We ran r2SCAN on Ar bound to the Si vacancy in Ti5Si3 (P63/mcm) (nearest neighbors of Ar: 8 Ti) and found that its q_Bader(Ar) is -0.42 e and its Ar Bader volume is 17.0 Å³.
When Ar bound to the Ir vacancy in IrAl (Pm-3m) (Ar coordinated by 8 Al and 6 Ir) is calculated with r2SCAN (remark: the real crystal is probably full of vacancies, unlike this ideal one), the q_Bader(Ar) is -0.40 e and the Ar Bader volume is 14.5 Å³.
When one Ar atom in amorphous CaMgSi2O6 (at one cell's lowest site, centred 2.65 Å from the nearest atom of the undisturbed glass, closest contact Ar to Ca 2.78 Å, at rest) is calculated with r2SCAN+rVV10 (remark: a learned potential made the glass), the Bader effective charge of argon is -0.02 e, the Δr_max of the host atoms is 0.19 Å and the glass strain energy is 0.18 eV.
We ran r2SCAN on Ar bound to the N vacancy in TaN (P-62m) (Ar coordinated by 5 Ta and 4 N) and found that its q_Bader(Ar) is -0.47 e and its Ar Bader volume is 13.2 Å³.
When Ar bound to the Ti vacancy in TiSi2 (Cmcm) (Ar coordinated by 10 Si and 2 Ti) is calculated with r2SCAN, the q_Bader(Ar) is -0.32 e and the Ar Bader volume is 14.3 Å³.